crystal	case	method	remark	result
amorphous InGaZnO4 (cooled at 270 K/ps)	O atom (neighbours Ga at 1.82 Å (which has 4 O), In at 2.11 Å (5 O), In at 2.12 Å (4 O); 2.46 Å from the defect) at an O vacancy with one H 3.0 Å away (charge 0; as H on metal; the missing O was bonded to 1 In, 1 Ga and 1 Zn; the metals nearest to the vacant site are Zn at 1.7 Å, In at 2.1 Å, Ga at 2.5 Å, Zn at 3.2 Å and Zn at 3.5 Å)	LAK on r2SCAN geometries	a learned potential made the glass; this form is never the stable one in HSE06	integrated s spin density within the atom's PAW sphere 0.004 electrons; p-electron spin moment of the atom within its PAW sphere 0.057 electrons
amorphous In-Ga-Zn-O (In:Ga:Zn = 1:4:1)	O atom (neighbours Ga at 1.87 Å (which has 5 O), Ga at 1.90 Å (4 O), Ga at 1.90 Å (3 O); 2.95 Å from the defect) at an O vacancy with one H 2.3 Å away (charge 0; as H on metal; the missing O was bonded to 1 In and 2 Ga; the metals nearest to the vacant site are Ga at 1.7 Å, Ga at 2.0 Å, In at 2.2 Å, Zn at 3.1 Å and Ga at 3.2 Å)	r2SCAN meta-GGA	a learned potential made the glass; this form is never the stable one in HSE06	integrated s spin density within the atom's PAW sphere 0.007 electrons; p-electron spin moment of the atom within its PAW sphere 0.042 electrons
amorphous In-Ga-Zn-O (In:Ga:Zn = 2:3:1)	In atom (neighbours O at 2.05, 2.10, 2.12, 2.13 and 2.21 Å; nearest metal Ga at 3.04 Å; 4.11 Å from the defect) at an O vacancy (charge +1; the missing O was bonded to 1 In and 2 Ga; nearest metals Ga at 1.8 Å, In at 2.0 Å, Ga at 2.2 Å, Zn at 3.0 Å and In at 3.2 Å)	r2SCAN meta-GGA	a learned potential made the glass; this form is never the stable one in HSE06	integrated s spin density within the atom's PAW sphere 0.002 electrons; p-electron spin moment of the atom within its PAW sphere 0.002 electrons; on-site d spin population (PAW sphere) 0.001 electrons
Ga2O3 in the amorphous state	Ga atom (neighbours O at 1.86, 1.89 and 1.92 Å; nearest metal Ga at 2.82 Å; 3.09 Å from the defect) with the most spin in its sphere at an O vacancy holding one H (charge 0; as H on metal; the missing O was bonded to 3 Ga; nearest metals Ga at 1.8 Å, Ga at 2.3 Å, Ga at 2.8 Å, Ga at 3.1 Å and Ga at 3.6 Å)	LAK on r2SCAN geometries	a learned potential made the glass; this form is never the stable one in HSE06	integrated s spin density within the atom's PAW sphere 0.193 electrons; p-electron spin moment of the atom within its PAW sphere 0.114 electrons; on-site d spin population (PAW sphere) 0.003 electrons